InB2As3 in P-6m2, at 4 GPa by PBE+D3(BJ) => relative volume change -6.698 %
SnMgSeTe in P-6m2, no. 187, at a pressure of 1 GPa by r2SCAN+rVV10 => relative volume change -3.290 %